First-principles data

Formula, Symmetry, Method, Result
Li2Mg2TeO6, C2/m, r²SCAN, electron effective mass for density of states calculations 0.59 mₑ; effective conduction band density of states (300 K) 1.1e+19 cm⁻³; energy distance from the lowest conduction band to the next 3.53 eV; hole effective mass m_p* 2.6 mₑ; density of states effective mass of holes 3.3 mₑ; effective DOS N_v (T = 300 K) 1.5e+20 cm⁻³
InIrSe3, C2, r2SCAN+rVV10, formation energy from the elements -0.46 eV per atom